Relaxed structures from a DFT study of P substituting for Si at the (111) twin boundary in MnP-type NiSi

They can include metastable forms and reference structures, such as a clean host or a free molecule. Learned potentials proposed many of the starting structures, and made any amorphous part.

A slab (Ni120PSi119), relaxed in r2SCAN with the first 42 atoms held:
240
Lattice="10.3848 6.2326 0 -7.9396 6.2326 0 0 0 37.08" pbc="T T F"
Si -6.46 6.604 17.323
Si -0.352 6.603 17.323
Si 5.756 6.603 17.323
Ni -4.723 5.061 17.432
Ni 1.385 5.062 17.432
Ni 7.494 5.061 17.432
Si -2.501 4.282 17.643
Si 3.607 4.282 17.643
Si 1.776 10.515 17.643
Ni 2.162 2.571 17.686
Si -0.055 3.265 17.675
Ni 0.33 8.804 17.686
Ni 6.438 8.804 17.686
Si -1.886 9.498 17.675
Si 4.222 9.498 17.675
Si -4.05 7.264 17.844
Si 2.059 7.263 17.844
Si 8.167 7.263 17.844
Ni 0.085 1.333 18.978
Ni -0.811 5.036 18.977
Ni 5.298 5.035 18.977
Ni -1.746 7.565 18.978
Ni 4.362 7.565 18.978
Ni 3.466 11.268 18.977
Si -4.04 7.27 20.108
Si 2.068 7.269 20.108
Si 8.176 7.269 20.108
Ni 2.168 2.575 20.275
Si -0.048 3.268 20.272
Si -2.494 4.283 20.309
Si 3.614 4.283 20.309
Ni 0.337 8.808 20.275
Ni 6.445 8.808 20.275
Si -1.879 9.5 20.272
Si 4.229 9.5 20.272
Si 1.783 10.516 20.309
Ni -4.713 5.064 20.511
Ni 1.395 5.064 20.511
Ni 7.504 5.064 20.511
Si -6.449 6.605 20.629
Si -0.341 6.605 20.629
Si 5.767 6.605 20.629
Ni -0.983 1.003 6.49
Ni 3.357 7.222 6.524
Ni -2.831 7.292 6.548
Ni 4.399 4.818 6.898
Ni -1.709 4.94 6.855
Ni 2.569 11.147 6.857
Si -5.634 5.261 7.183
Si 0.474 5.256 7.185
Si 6.58 5.279 7.173
Si 0.687 1.924 7.535
Si -1.792 2.827 7.451
P 4.243 2.791 7.451
Si -1.066 8.119 7.523
Si 4.999 8.202 7.541
Si 2.495 9.041 7.455
Ni 2.155 3.628 7.621
Ni -3.945 3.668 7.617
Ni 0.316 9.88 7.593
Ni -5.079 7.386 7.871
Ni 1.063 7.363 7.889
Ni 7.143 7.385 7.865
Si -3.353 5.822 8.072
Si 2.755 5.804 8.051
Si 8.855 5.818 8.051
Ni -7.144 6.22 8.811
Ni -1.031 6.212 8.828
Ni 5.052 6.232 8.784
Ni -0.139 3.715 8.915
Ni 5.927 3.685 8.85
Ni 4.135 9.965 8.925
Si -4.022 4.036 9.802
Si 2.079 4.043 9.806
Si 0.223 10.254 9.776
Ni -2.263 2.542 9.91
Ni 3.849 2.546 9.887
Ni 2.014 8.782 9.912
Si -0.007 1.757 10.111
Si -5.475 6.99 10.121
Si 0.63 7.003 10.127
Si 6.728 6.992 10.102
Si -1.822 8.002 10.116
Si 4.272 8.002 10.109
Ni -3.233 6.229 10.326
Ni 2.865 6.229 10.31
Ni 8.967 6.221 10.309
Si -1.519 4.668 10.489
Si 4.599 4.684 10.463
Si 2.75 10.912 10.485
Ni -5.397 4.999 11.287
Ni 0.707 5.002 11.287
Ni 6.818 4.999 11.279
Ni 1.685 2.505 11.525
Ni -0.136 8.741 11.538
Ni 5.963 8.736 11.53
Si -2.163 2.815 12.204
Si 3.947 2.815 12.187
Si 2.117 9.054 12.206
Ni -0.449 1.292 12.439
Ni -2.276 7.53 12.442
Ni 3.83 7.529 12.437
Si -3.676 5.763 12.607
Si 2.433 5.763 12.602
Si 8.538 5.758 12.601
Si -6.141 6.753 12.671
Si -0.032 6.753 12.677
Si 6.074 6.751 12.666
Ni -1.43 4.984 12.796
Ni 4.678 4.983 12.78
Ni 2.845 11.22 12.794
Si 0.277 3.453 13.024
Si -1.553 9.689 13.023
Si 4.554 9.688 13.026
Ni -3.562 3.761 13.735
Ni 2.549 3.76 13.727
Ni 0.716 9.994 13.739
Ni -4.412 7.512 13.986
Ni 1.699 7.51 13.992
Ni 7.802 7.508 13.986
Si -0.326 1.557 14.73
Si -2.154 7.792 14.731
Si 3.954 7.791 14.73
Ni -6.545 6.267 14.981
Ni -0.437 6.264 14.983
Ni 5.671 6.264 14.979
Si -1.847 4.519 15.087
Si 4.262 4.519 15.079
Si 2.432 10.752 15.086
Si -4.311 5.508 15.171
Si 1.799 5.503 15.168
Si 7.906 5.506 15.171
Ni 0.403 3.722 15.306
Ni -1.429 9.957 15.306
Ni 4.681 9.956 15.308
Si 2.116 2.204 15.478
Si 0.283 8.435 15.481
Si 6.392 8.434 15.479
Ni -1.718 2.547 16.22
Ni -3.55 8.781 16.218
Ni 2.559 8.781 16.22
Ni -2.574 6.268 16.495
Ni 3.534 6.266 16.492
Ni 9.644 6.268 16.496
Ni -2.56 6.27 21.451
Ni 3.548 6.269 21.451
Ni 9.656 6.27 21.451
Ni -1.708 2.551 21.734
Ni -3.539 8.784 21.734
Ni 2.569 8.784 21.734
Si 2.127 2.2 22.477
Si 0.296 8.432 22.477
Si 6.404 8.432 22.477
Ni 0.418 3.721 22.634
Ni -1.414 9.953 22.634
Ni 4.694 9.954 22.634
Si -4.3 5.506 22.773
Si 1.808 5.505 22.773
Si 7.916 5.505 22.773
Si -1.832 4.523 22.87
Si 4.276 4.523 22.87
Si 2.444 10.755 22.871
Ni -6.535 6.266 22.979
Ni -0.427 6.266 22.979
Ni 5.681 6.266 22.979
Si -0.312 1.559 23.217
Si -2.143 7.792 23.217
Si 3.965 7.792 23.217
Ni -4.398 7.505 23.961
Ni 1.71 7.505 23.961
Ni 7.819 7.505 23.961
Ni -3.551 3.761 24.211
Ni 2.557 3.761 24.211
Ni 0.726 9.994 24.211
Si 0.296 3.45 24.923
Si -1.535 9.683 24.923
Si 4.573 9.683 24.923
Ni -1.417 4.988 25.172
Ni 4.691 4.988 25.172
Ni 2.859 11.22 25.172
Si -3.662 5.758 25.342
Si 2.446 5.758 25.341
Si 8.554 5.758 25.342
Si -6.114 6.742 25.293
Si -0.006 6.742 25.293
Si 6.103 6.742 25.293
Ni -0.423 1.29 25.507
Ni -2.255 7.523 25.508
Ni 3.854 7.523 25.507
Si -2.146 2.815 25.723
Si 3.962 2.815 25.723
Si 2.131 9.048 25.723
Ni 1.707 2.497 26.434
Ni -0.125 8.73 26.434
Ni 5.984 8.73 26.434
Ni -5.368 4.977 26.663
Ni 0.74 4.977 26.663
Ni 6.848 4.977 26.663
Si -1.505 4.68 27.481
Si 4.603 4.68 27.481
Si 2.772 10.913 27.481
Ni -3.215 6.212 27.619
Ni 2.893 6.212 27.619
Ni 9.001 6.212 27.619
Si 0.031 1.729 27.831
Si -1.801 7.961 27.831
Si 4.307 7.961 27.831
Si -5.477 6.951 27.868
Si 0.632 6.951 27.868
Si 6.74 6.951 27.868
Ni -2.244 2.499 27.986
Ni 3.864 2.499 27.986
Ni 2.033 8.732 27.986
Si -3.957 4.054 28.173
Si 2.152 4.054 28.173
Si 0.32 10.287 28.173
Ni -0.109 3.715 28.952
Ni 5.999 3.715 28.953
Ni 4.167 9.948 28.953
Ni -7.188 6.202 29.25
Ni -1.08 6.202 29.25
Ni 5.028 6.202 29.25
Si -3.226 5.887 30.006
Si 2.882 5.887 30.006
Si 8.99 5.887 30.006
Ni -5.087 7.358 30.095
Ni 1.021 7.358 30.095
Ni 7.129 7.358 30.095
Si -1.768 2.759 30.347
Si 4.34 2.759 30.347
Ni -3.91 3.616 30.338
Ni 2.198 3.616 30.338
Si 2.509 8.992 30.347
Ni 0.367 9.848 30.338
Si 0.616 1.974 30.392
Si -1.216 8.206 30.392
Si 4.892 8.206 30.392
Si -5.51 5.21 30.598
Si 0.599 5.21 30.598
Si 6.707 5.21 30.598

A slab (Ni120PSi119), relaxed in r2SCAN with the first 42 atoms held:
240
Lattice="10.3848 6.2326 0 -7.9396 6.2326 0 0 0 37.08" pbc="T T F"
Si -6.46 6.604 17.323
Si -0.352 6.603 17.323
Si 5.756 6.603 17.323
Ni -4.723 5.061 17.432
Ni 1.385 5.062 17.432
Ni 7.494 5.061 17.432
Si -2.501 4.282 17.643
Si 3.607 4.282 17.643
Si 1.776 10.515 17.643
Ni 2.162 2.571 17.686
Si -0.055 3.265 17.675
Ni 0.33 8.804 17.686
Ni 6.438 8.804 17.686
Si -1.886 9.498 17.675
Si 4.222 9.498 17.675
Si -4.05 7.264 17.844
Si 2.059 7.263 17.844
Si 8.167 7.263 17.844
Ni 0.085 1.333 18.978
Ni -0.811 5.036 18.977
Ni 5.298 5.035 18.977
Ni -1.746 7.565 18.978
Ni 4.362 7.565 18.978
Ni 3.466 11.268 18.977
Si -4.04 7.27 20.108
Si 2.068 7.269 20.108
Si 8.176 7.269 20.108
Ni 2.168 2.575 20.275
Si -0.048 3.268 20.272
Si -2.494 4.283 20.309
Si 3.614 4.283 20.309
Ni 0.337 8.808 20.275
Ni 6.445 8.808 20.275
Si -1.879 9.5 20.272
Si 4.229 9.5 20.272
Si 1.783 10.516 20.309
Ni -4.713 5.064 20.511
Ni 1.395 5.064 20.511
Ni 7.504 5.064 20.511
Si -6.449 6.605 20.629
Si -0.341 6.605 20.629
Si 5.767 6.605 20.629
Ni -0.967 0.985 6.496
Ni -2.82 7.247 6.496
Ni 3.321 7.226 6.492
Ni -1.691 4.908 6.878
Ni 4.4 4.907 6.86
Ni 2.57 11.111 6.866
Si 6.582 5.243 7.185
Si -5.639 5.261 7.183
P 0.443 5.256 7.178
Si 0.704 1.924 7.52
Si -1.804 2.797 7.451
Si 4.289 2.816 7.48
Si -1.141 8.169 7.529
Si 4.992 8.154 7.534
Si 2.469 9.012 7.473
Ni -3.96 3.648 7.6
Ni 2.114 3.672 7.59
Ni 0.319 9.864 7.616
Ni 1.013 7.327 7.854
Ni -5.087 7.378 7.874
Ni 7.14 7.361 7.87
Si -3.357 5.816 8.042
Si 8.857 5.805 8.05
Si 2.752 5.815 8.054
Ni -7.16 6.217 8.803
Ni -1.029 6.217 8.817
Ni 5.071 6.21 8.817
Ni -0.136 3.735 8.885
Ni 5.958 3.711 8.917
Ni 4.13 9.939 8.904
Si -4.022 4.024 9.786
Si 2.095 4.012 9.797
Si 0.251 10.261 9.797
Ni -2.257 2.536 9.91
Ni 3.853 2.526 9.931
Ni 2.01 8.763 9.902
Si 0.001 1.772 10.095
Si -5.483 6.981 10.114
Si 0.627 6.994 10.13
Si 6.74 6.99 10.115
Si -1.827 7.988 10.107
Si 4.272 7.987 10.106
Ni -3.238 6.214 10.308
Ni 2.86 6.216 10.306
Ni 8.979 6.221 10.311
Si -1.511 4.667 10.48
Si 4.588 4.671 10.486
Si 2.759 10.902 10.474
Ni -5.393 4.989 11.28
Ni 0.717 4.991 11.281
Ni 6.82 4.995 11.283
Ni 1.691 2.495 11.532
Ni -0.143 8.734 11.535
Ni 5.962 8.732 11.527
Si -2.164 2.812 12.203
Si 3.946 2.815 12.215
Si 2.113 9.044 12.202
Ni -0.446 1.294 12.431
Ni -2.279 7.524 12.436
Ni 3.828 7.522 12.435
Si -3.677 5.756 12.6
Si 2.432 5.755 12.604
Si 8.54 5.759 12.602
Si -6.139 6.741 12.67
Si -0.032 6.745 12.674
Si 6.077 6.749 12.671
Ni -1.431 4.98 12.79
Ni 4.68 4.983 12.796
Ni 2.844 11.213 12.784
Si 0.279 3.452 13.021
Si -1.552 9.685 13.027
Si 4.553 9.683 13.023
Ni -3.563 3.757 13.734
Ni 2.546 3.757 13.74
Ni 0.716 9.989 13.736
Ni -4.412 7.504 13.989
Ni 1.697 7.506 13.991
Ni 7.806 7.507 13.988
Si -0.324 1.555 14.726
Si -2.156 7.788 14.729
Si 3.953 7.787 14.728
Ni -6.545 6.262 14.981
Ni -0.438 6.263 14.981
Ni 5.673 6.263 14.982
Si -1.847 4.516 15.084
Si 4.262 4.519 15.087
Si 2.432 10.75 15.082
Si -4.311 5.501 15.171
Si 1.797 5.503 15.171
Si 7.907 5.503 15.17
Ni 0.402 3.72 15.305
Ni -1.428 9.954 15.307
Ni 4.68 9.951 15.306
Si 2.114 2.199 15.48
Si 0.283 8.432 15.48
Si 6.393 8.432 15.48
Ni -1.717 2.546 16.219
Ni -3.549 8.779 16.219
Ni 2.559 8.78 16.218
Ni -2.575 6.266 16.494
Ni 3.534 6.267 16.494
Ni 9.643 6.266 16.494
Ni -2.56 6.271 21.45
Ni 3.548 6.271 21.45
Ni 9.656 6.271 21.45
Ni -1.707 2.552 21.734
Ni -3.539 8.785 21.734
Ni 2.569 8.785 21.734
Si 2.127 2.202 22.477
Si 0.296 8.435 22.477
Si 6.404 8.435 22.477
Ni 0.418 3.724 22.634
Ni -1.414 9.956 22.634
Ni 4.694 9.956 22.634
Si -4.3 5.508 22.773
Si 1.808 5.508 22.773
Si 7.916 5.509 22.773
Si -1.832 4.524 22.87
Si 4.276 4.524 22.87
Si 2.444 10.757 22.87
Ni -6.535 6.268 22.978
Ni -0.427 6.268 22.979
Ni 5.681 6.268 22.979
Si -0.311 1.562 23.217
Si -2.143 7.795 23.217
Si 3.965 7.794 23.217
Ni -4.398 7.509 23.961
Ni 1.71 7.508 23.961
Ni 7.818 7.509 23.961
Ni -3.552 3.765 24.211
Ni 2.557 3.765 24.211
Ni 0.725 9.997 24.211
Si 0.295 3.455 24.923
Si -1.536 9.688 24.923
Si 4.572 9.688 24.923
Ni -1.418 4.993 25.171
Ni 4.69 4.993 25.171
Ni 2.859 11.226 25.171
Si -3.662 5.762 25.342
Si 2.446 5.763 25.342
Si 8.554 5.762 25.342
Si -6.114 6.747 25.293
Si -0.006 6.747 25.293
Si 6.102 6.747 25.293
Ni -0.424 1.295 25.508
Ni -2.255 7.527 25.507
Ni 3.853 7.527 25.507
Si -2.146 2.82 25.723
Si 3.962 2.82 25.723
Si 2.13 9.053 25.723
Ni 1.706 2.503 26.434
Ni -0.125 8.736 26.434
Ni 5.983 8.736 26.434
Ni -5.369 4.983 26.663
Ni 0.739 4.983 26.663
Ni 6.847 4.983 26.663
Si -1.506 4.687 27.48
Si 4.602 4.687 27.48
Si 2.771 10.919 27.48
Ni -3.216 6.219 27.619
Ni 2.892 6.219 27.619
Ni 9 6.219 27.619
Si 0.029 1.736 27.831
Si -1.802 7.968 27.831
Si 4.306 7.969 27.831
Si -5.478 6.958 27.868
Si 0.63 6.958 27.868
Si 6.739 6.958 27.868
Ni -2.245 2.506 27.986
Ni 3.863 2.506 27.986
Ni 2.031 8.738 27.986
Si -3.958 4.061 28.172
Si 2.151 4.061 28.172
Si 0.319 10.293 28.172
Ni -0.111 3.722 28.953
Ni 5.997 3.722 28.953
Ni 4.166 9.955 28.953
Ni -1.082 6.21 29.25
Ni -7.19 6.21 29.25
Ni 5.026 6.21 29.25
Si -3.228 5.895 30.006
Si 2.88 5.895 30.006
Si 8.989 5.895 30.006
Ni -5.089 7.366 30.095
Ni 1.019 7.365 30.095
Ni 7.127 7.365 30.095
Si -1.769 2.766 30.347
Si 4.339 2.767 30.347
Ni -3.911 3.623 30.338
Ni 2.197 3.624 30.338
Si 2.507 8.999 30.347
Ni 0.365 9.856 30.338
Si 0.614 1.981 30.393
Si -1.217 8.213 30.393
Si 4.891 8.213 30.393
Si -5.511 5.218 30.599
Si 0.597 5.218 30.599
Si 6.705 5.218 30.599

A slab (Ni120PSi119), relaxed in r2SCAN with the first 42 atoms held:
240
Lattice="10.3848 6.2326 0 -7.9396 6.2326 0 0 0 37.08" pbc="T T F"
Si -6.46 6.604 17.323
Si -0.352 6.603 17.323
Si 5.756 6.603 17.323
Ni -4.723 5.061 17.432
Ni 1.385 5.062 17.432
Ni 7.494 5.061 17.432
Si -2.501 4.282 17.643
Si 3.607 4.282 17.643
Si 1.776 10.515 17.643
Ni 2.162 2.571 17.686
Si -0.055 3.265 17.675
Ni 0.33 8.804 17.686
Ni 6.438 8.804 17.686
Si -1.886 9.498 17.675
Si 4.222 9.498 17.675
Si -4.05 7.264 17.844
Si 2.059 7.263 17.844
Si 8.167 7.263 17.844
Ni 0.085 1.333 18.978
Ni -0.811 5.036 18.977
Ni 5.298 5.035 18.977
Ni -1.746 7.565 18.978
Ni 4.362 7.565 18.978
Ni 3.466 11.268 18.977
Si -4.04 7.27 20.108
Si 2.068 7.269 20.108
Si 8.176 7.269 20.108
Ni 2.168 2.575 20.275
Si -0.048 3.268 20.272
Si -2.494 4.283 20.309
Si 3.614 4.283 20.309
Ni 0.337 8.808 20.275
Ni 6.445 8.808 20.275
Si -1.879 9.5 20.272
Si 4.229 9.5 20.272
Si 1.783 10.516 20.309
Ni -4.713 5.064 20.511
Ni 1.395 5.064 20.511
Ni 7.504 5.064 20.511
Si -6.449 6.605 20.629
Si -0.341 6.605 20.629
Si 5.767 6.605 20.629
Ni -2.829 7.241 6.495
Ni 3.317 7.226 6.493
Ni -0.856 1.065 6.607
Ni -1.722 4.931 6.856
Ni 4.393 4.89 6.853
Ni 2.568 11.083 6.862
Si 6.569 5.225 7.178
Si -5.643 5.265 7.154
Si 0.461 5.26 7.165
Si -1.822 2.842 7.482
Si 4.325 2.808 7.503
Si -1.125 8.137 7.519
Si 4.995 8.165 7.515
Si 2.472 9.008 7.484
P 0.76 1.982 7.569
Ni 2.144 3.644 7.624
Ni -3.973 3.664 7.602
Ni 0.31 9.856 7.612
Ni 7.148 7.36 7.845
Ni -5.1 7.386 7.871
Ni 1.022 7.356 7.877
Si 2.744 5.814 8.047
Si 8.837 5.789 8.016
Si -3.377 5.83 8.059
Ni -1.044 6.204 8.823
Ni 5.064 6.219 8.792
Ni -7.179 6.269 8.759
Ni -0.122 3.702 8.921
Ni 5.971 3.7 8.931
Ni 4.131 9.957 8.894
Si -4.027 4.022 9.792
Si 2.115 4.042 9.813
Si 0.263 10.26 9.793
Ni -2.263 2.533 9.913
Ni 3.848 2.525 9.926
Ni 2.023 8.771 9.914
Si -0.015 1.758 10.123
Si -5.485 6.969 10.116
Si 0.63 6.993 10.118
Si 6.734 6.986 10.1
Si -1.83 7.979 10.117
Si 4.28 8 10.098
Ni -3.242 6.211 10.321
Ni 2.873 6.226 10.311
Ni 8.969 6.22 10.297
Si -1.517 4.66 10.484
Si 4.598 4.676 10.479
Si 2.768 10.928 10.456
Ni -5.386 4.987 11.295
Ni 0.713 4.993 11.28
Ni 6.824 4.992 11.28
Ni 1.682 2.496 11.52
Ni -0.141 8.735 11.531
Ni 5.967 8.729 11.527
Si -2.162 2.809 12.209
Si 3.946 2.811 12.211
Si 2.119 9.052 12.202
Ni -0.445 1.286 12.446
Ni -2.277 7.523 12.441
Ni 3.832 7.527 12.433
Si -3.673 5.758 12.613
Si 2.433 5.761 12.601
Si 8.54 5.756 12.598
Si -6.137 6.748 12.67
Si -0.031 6.747 12.67
Si 6.08 6.745 12.667
Ni -1.427 4.979 12.791
Ni 4.679 4.983 12.789
Ni 2.847 11.217 12.78
Si 0.279 3.449 13.023
Si -1.553 9.685 13.025
Si 4.554 9.682 13.025
Ni -3.563 3.756 13.736
Ni 2.545 3.759 13.732
Ni 0.717 9.991 13.733
Ni -4.411 7.506 13.993
Ni 1.697 7.508 13.986
Ni 7.805 7.505 13.99
Si -0.324 1.557 14.735
Si -2.155 7.789 14.732
Si 3.953 7.788 14.728
Ni -6.546 6.265 14.979
Ni -0.437 6.263 14.981
Ni 5.671 6.263 14.979
Si -1.847 4.518 15.084
Si 4.262 4.517 15.083
Si 2.432 10.75 15.08
Si -4.312 5.502 15.174
Si 1.797 5.505 15.169
Si 7.907 5.502 15.17
Ni 0.402 3.722 15.306
Ni -1.428 9.954 15.307
Ni 4.68 9.952 15.309
Si 2.115 2.203 15.48
Si 0.285 8.434 15.478
Si 6.392 8.431 15.48
Ni -1.718 2.547 16.221
Ni -3.549 8.78 16.22
Ni 2.559 8.78 16.218
Ni -2.574 6.266 16.496
Ni 3.534 6.266 16.493
Ni 9.643 6.265 16.496
Ni -2.56 6.27 21.451
Ni 3.548 6.27 21.45
Ni 9.656 6.271 21.45
Ni -1.708 2.552 21.734
Ni -3.539 8.785 21.734
Ni 2.569 8.784 21.734
Si 2.127 2.201 22.477
Si 0.296 8.434 22.477
Si 6.404 8.434 22.477
Ni 0.417 3.723 22.634
Ni -1.414 9.956 22.634
Ni 4.694 9.956 22.634
Si -4.3 5.508 22.773
Si 1.808 5.508 22.773
Si 7.916 5.508 22.773
Si -1.832 4.524 22.87
Si 4.276 4.524 22.871
Si 2.444 10.757 22.87
Ni -6.535 6.268 22.979
Ni -0.427 6.268 22.979
Ni 5.681 6.268 22.979
Si -0.312 1.561 23.217
Si -2.143 7.794 23.217
Si 3.965 7.794 23.217
Ni -4.398 7.508 23.961
Ni 1.711 7.508 23.961
Ni 7.819 7.508 23.961
Ni -3.551 3.764 24.211
Ni 2.557 3.764 24.211
Ni 0.725 9.996 24.211
Si 0.296 3.454 24.923
Si -1.536 9.687 24.923
Si 4.573 9.687 24.923
Ni -1.418 4.992 25.172
Ni 4.69 4.992 25.172
Ni 2.859 11.225 25.172
Si -3.662 5.762 25.342
Si 2.446 5.762 25.342
Si 8.554 5.762 25.342
Si -6.114 6.746 25.293
Si -0.006 6.746 25.293
Si 6.102 6.746 25.293
Ni -0.424 1.294 25.508
Ni -2.255 7.526 25.508
Ni 3.853 7.526 25.508
Si -2.146 2.819 25.723
Si 3.962 2.819 25.723
Si 2.131 9.052 25.723
Ni 1.706 2.502 26.434
Ni -0.125 8.735 26.434
Ni 5.983 8.735 26.434
Ni -5.369 4.982 26.663
Ni 0.739 4.982 26.663
Ni 6.847 4.982 26.663
Si -1.506 4.685 27.481
Si 4.603 4.685 27.481
Si 2.771 10.918 27.481
Ni -3.216 6.217 27.619
Ni 2.892 6.217 27.619
Ni 9 6.217 27.619
Si 0.03 1.734 27.832
Si -1.801 7.967 27.832
Si 4.307 7.967 27.832
Si -5.477 6.956 27.868
Si 0.631 6.956 27.868
Si 6.739 6.956 27.868
Ni -2.245 2.504 27.986
Ni 3.863 2.504 27.986
Ni 2.032 8.737 27.986
Si -3.957 4.059 28.173
Si 2.151 4.059 28.173
Si 0.319 10.292 28.173
Ni -0.11 3.721 28.953
Ni 5.998 3.721 28.953
Ni 4.167 9.953 28.953
Ni -7.189 6.208 29.251
Ni -1.081 6.208 29.251
Ni 5.027 6.208 29.251
Si -3.227 5.893 30.006
Si 2.881 5.893 30.006
Si 8.989 5.893 30.007
Ni -5.088 7.364 30.095
Ni 1.02 7.364 30.095
Ni 7.128 7.364 30.095
Si -1.768 2.765 30.348
Si 4.34 2.765 30.348
Ni -3.911 3.622 30.338
Ni 2.197 3.622 30.338
Si 2.508 8.998 30.347
Ni 0.366 9.854 30.338
Si 0.615 1.979 30.393
Si -1.217 8.212 30.393
Si 4.892 8.212 30.393
Si -5.511 5.216 30.599
Si 0.597 5.216 30.599
Si 6.705 5.216 30.599
